Calculated properties

Formula & Space group & System & Method & Remark & Result \\
\hline
cubic vanadium mononitride & - & - & DFT (PBEsol) & - & density of states within about 0.2 eV of the Fermi energy 0.825 states/eV per atom; average vF 4.421 10⁵ m/s \\
ZrTiN₂ & R-3m, no. 166 & (0001) plane strained biaxially by +1.5% & r2SCAN meta-GGA & - & density of states within about 0.2 eV of the Fermi energy 0.353 states/eV per atom \\
Pb5C4Ge & R3m & at 5 GPa & DFT-LDA & - & density of states within about 0.2 eV of the Fermi energy 0.164 states/eV per atom \\
HfMoSi₄ & F222, no. 22 & - & DFT (PBEsol) & - & density of states within about 0.2 eV of the Fermi energy 0.313 states/eV per atom \\
Ta3VSe8 & - & sheet & DFT-LDA & - & density of states within about 0.2 eV of the Fermi energy 0.450 states/eV per atom; spin polarisation of the electronic states near the Fermi level -8.12 % \\
hafnium monosilicide & Cmmm, no. 65 & - & r2SCAN meta-GGA & - & density of states within about 0.2 eV of the Fermi energy 0.423 states/eV per atom; average vF 5.419 10⁵ m/s \\
titanium disilicide & Fm-3m, no. 225 & - & DFT-LDA & - & density of states within about 0.2 eV of the Fermi energy 1.053 states/eV per atom; average vF 3.537 10⁵ m/s \\
Ti₃HfCN₃ & R3m, no. 160 & (0001) plane strained biaxially by +2% & revPBE & - & density of states within about 0.2 eV of the Fermi energy 0.369 states/eV per atom \\
Ta₂Nb₃N₅ & C2/m, no. 12 & - & DFT (PBEsol) & - & density of states within about 0.2 eV of the Fermi energy 0.378 states/eV per atom \\
CuIn₄ & I4/mmm, no. 139 & ε_[001] = +2%, uniaxial & AM05 & - & density of states within about 0.2 eV of the Fermi energy 0.409 states/eV per atom \\
Cd₄Sn₃Pb & I-42m, no. 121 & with the lattice vectors of In₄Sn₃Pb & RPBE & - & density of states within about 0.2 eV of the Fermi energy 0.640 states/eV per atom \\
fluorite-type platinum dialuminide & Fm-3m, no. 225 & (001) plane strained biaxially by -2% & DFT (PBEsol) & - & density of states within about 0.2 eV of the Fermi energy 0.394 states/eV per atom; average vF 9.730 10⁵ m/s; strain energy per atom 7.062 meV per atom; mean in-plane stress σ∥ (positive = tensile) -3.107 GPa \\
La₂BiAlO₆ & P4/mmm, no. 123 & - & DFT-LDA & doubtful & density of states within about 0.2 eV of the Fermi energy 0.152 states/eV per atom \\
IrNi₃Si₂ & P-3m1, no. 164 & with the lattice vectors of CoNi₃Si₂ & DFT (PBE) & - & density of states within about 0.2 eV of the Fermi energy 0.373 states/eV per atom \\
AuCuSn2 & P-6m2 & +0.8% biaxial strain in the (0001) plane & RPBE & - & density of states within about 0.2 eV of the Fermi energy 0.358 states/eV per atom \\
BaPbZrNbO₆ & F-43m, no. 216 & - & DFT (PBEsol) & - & density of states within about 0.2 eV of the Fermi energy 0.315 states/eV per atom \\